Simulation summary

## SSeTa (P2/m)
r2SCAN+rVV10 results
mean distance d_avg of the 6 nearest atoms from the Ta site: 2.530 Å